Simulation summary

Within ωB97M-V/C-PCM//B3LYP-D4, the aqueous cleavage of the Ge-H bond of GeH(SiH3)F-H (a cluster model of SiGe) by HF (3 further explicit waters, etchant at 1 mol/L, associative path) (remark: this method missed its lab check; ωB97M-V's barriers for Ge and SiGe are far above those from measured etch rates) is found to have a ΔG‡(25 °C, largest rise from reactants or any earlier minimum) of 131.6 kJ mol⁻¹ and a log10 of the pseudo-first-order Eyring rate constant per bond in s⁻¹ at 25 °C and 1 mol/L etchant of -10.3.

gaseous RuI(CO)3 (name: tricarbonyliodoruthenium) was studied in binary-encounter-Bethe (BEB) theory on Hartree-Fock orbitals with an ωB97M-V threshold (remark: not checked against measurements; Hartree-Fock's electronic state may differ from DFT's), where its peak total electron-impact ionisation cross-section equals 17.5 Å² and its electron energy at the peak of the ionisation cross section equals 76 eV.

atomic H on I-precovered Ru(0001) (5.9 I/nm²) (in-plane cell area 1.02 nm²) was studied in RPBE//rev-vdW-DF2 (remark: the same calculation in rev-vdW-DF2 missed its lab check on clean surfaces), where its formation energy referenced to gas-phase H$_{2}$ equals -0.19 eV and its adsorption energy difference from the bare surface (positive if weaker) equals 0.28 eV.

An In atom (neighbours O at 2.07, 2.07, 2.08 and 2.15 Å; nearest metal In at 3.11 Å; 2.02 Å from the defect) at an O vacancy (charge +1; the missing O was bonded to 2 In and 2 Zn; nearest metals Zn at 2.0 Å, In at 2.0 Å, In at 2.1 Å, Zn at 2.2 Å and Zn at 3.1 Å) in amorphous phase of In-Ga-Zn-O with 5:1:6 cation stoichiometry was studied in HSE06 on r2SCAN geometries (remark: not checked against measurements; a learned potential made the glass; it may ionize in a larger cell; this method's Ga and In couplings were 30 to 70% too small in two measured radicals; the isotropic part lacks core polarization; this form is never the stable one in HSE06), where its a$_{iso}$(¹¹⁵In) equals 315 MHz, its smallest-magnitude principal value of the ¹¹⁵In hyperfine tensor equals 299 MHz, its A$_{mid}$(¹¹⁵In) (hyperfine principal value of intermediate magnitude) equals 302 MHz and its ¹¹⁵In hyperfine coupling tensor principal component (largest in magnitude) equals 343 MHz.

Within transition-state theory on rev-vdW-DF2//r2SCAN+rVV10 (no better than guessing on published processes), the initial uptake of MoCl5 after the inhibitor (dimethylamino)dimethyl(octyl)silane (100 Pa; a layer with a one-molecule gap in each cell wherever it stays) on bare W(110) vs. amorphous Si$_{3}$N$_{4}$ (4.3 nm⁻² NH$_{2}$, 4.3 nm⁻² NH) (at 10 Pa precursor) (remark: this method missed its lab check on sticking probabilities; first steps on ideal surfaces, not a film's selectivity; one patch of a glass that a learned potential made; the slab has a lower form; this approach missed its lab check on selectivity; uptake on Si3N4 may be too high; uptake on W(110) may be too high) is found to have a log10 of the W(110)/Si$_{3}$N$_{4}$ uptake rate ratio at 250 °C of 0.0 and a log10 of the W(110)/Si$_{3}$N$_{4}$ uptake rate ratio at 400 °C of 0.5.

the gas-phase reaction PH2(nPr) → PH2 + nPr was studied in a collision-limit estimate on CCSD(T)//PBE0-D3(BJ) (remark: not checked against measurements), where its upper bound on log10(k∞/s⁻¹) at 200 °C equals -12.7, its upper bound on log10(k∞/s⁻¹) at 300 °C equals -7.1 and its upper bound on log10(k∞/s⁻¹) at 400 °C equals -3.2.

Within r2SCAN+rVV10, one Ne atom in hydrogenated amorphous silicon carbide (a-SiC:H, 42 at.% H, Si$_{40}$C$_{44}$H$_{60}$ cell) (remark: not checked against measurements; the glass is a bond-switching model) is found to have a 5-cell median of the bottleneck energy on the easiest permeation path through the glass, relative to the permeant in vacuum of 0.86 eV, a ZPE-corrected E$_{a}$ for permeation (energy maximum on the lowest-barrier route through the amorphous solid, relative to the free gaseous permeant, median of 5 cells) of 0.89 eV, a migration barrier from the lowest-energy site to the highest saddle point on the most favorable path through the glass, median across 5 simulation cells of 0.99 eV and a ZPE-corrected diffusion barrier (highest point on the lowest-barrier path through the glass, relative to the most stable site, median of 5 cells) of 1.01 eV.

The reaction C5H13O2Si* + H2 → C5H14O2Si + H* at a full inhibitor layer of trimethoxy(propyl)silane (bound by Si(nPr)(OMe)3 + H* → SiC5H13O2* + CH4O; 2.0 per nm²) on amorphous TiO$_{2}$ with 4.1×10¹⁴ OH/cm² (A = 1.46 nm² per cell) was studied in r2SCAN+rVV10 (remark: one patch of a glass that a learned potential made), where its H-O distance of the bond formed in the reaction, in the product geometry equals 0.96 Å.